Calculated properties

When the (010) surface of Ga2AgLiO4 in Pc, no. 7 (slab: large) is calculated with the study of adsorption in HSE06+D4 (starting from r2SCAN's structures) (remark: at this coverage), the H adsorption energy (HSE06+D4) is -0.35 eV.

When the (01-12) surface of Zr3N2 in R-3c, no. 167 is calculated with the study of adsorption in HSE06+D4 (starting from r2SCAN's structures), the H adsorption energy (HSE06+D4) is -1.32 eV, the N adsorption energy (HSE06+D4) is -2.49 eV and the hydrogen adsorption energy minus nitrogen adsorption energy using HSE06 with the D4 dispersion correction is 1.17 eV.